Computed values

Within r²SCAN+D4, O2 Si1 [I41/amd] (remark: doubtful: it includes the strain energy of another functional's geometry) is found to have a heat of formation of -2.90 eV/atom. In the lab, O2 Si1 (low quartz (α-quartz), P3121) shows a formation enthalpy of -910.9 kJ/mol, or -3.147 eV/atom (298 K).
Ag [Fm-3m] (-1.5% biaxial strain in the (001) plane) was studied in DFT-LDA, where its D(E) averaged from about 0.2 eV below to about 0.2 eV above E_F equals 0.249 states/eV per atom, its average Fermi velocity equals 14.77 10⁵ m/s, its polarization-averaged intraband plasma energy equals 9.482 eV, its ω_p (basal plane) equals 9.474 eV, its Drude plasma frequency for light polarized along c equals 9.496 eV and its orientation-averaged ρλ product equals 8.206 10⁻¹⁶ Ω m². Experimentally, unstrained Ag (Fm-3m) has a plasma energy of 9.02 eV (Drude fit to optical data), a plasma energy of 9.1 eV (Drude, interband term separate) and a plasma energy of 9 eV (approximate, Drude plasma energy).